Simulation summary

Q: What does revTPSS give for the (11-20) surface of ordered CdSe0.5Te0.5 in #160 (8.9 Å slab)?
A: The E_vac − E_VBM is 5.5 eV.

Task: estimate the HSE03 result for neutral Vac_Se (site 1 of 6) in a sheet of BiSb3Se6 (simulation box of 20 atoms).
Answer: E_vac − E_VBM 5.0 eV

Q: What does rSCAN give for the (010) surface of BiSbSe3 in Cc (11.2 Å film)?
A: The E_vac − E_VBM is 5.1 eV.

Task: estimate the SCAN result for the (11-20) surface of wurtzite CdTe in P63mc (6.9 Å film).
Answer: E_vac − E_VBM 5.7 eV
In experiments on CdTe (phase not stated), the ionisation energy is 5.78 eV (photothreshold).

Task: estimate the r2SCAN result for the (100) surface of Hf2LaKO6 in #44 (11.7 Å slab).
Answer: E_vac − E_VBM 6.2 eV

Q: What does r2SCAN give for the (100) surface of AlScPAs in #31 (6.1 Å slab)?
A: The E_vac − E_VBM is 4.9 eV.

Task: estimate the r2SCAN result for the (11-20) surface of GaAlP2 in P3m1 (9.6 Å film).
Answer: E_vac − E_VBM 5.9 eV

Task: estimate the PBE0@PBE result for the (100) surface of AlNO4 in #4 (3.9 Å slab).
Answer: E_vac − E_VBM 9.8 eV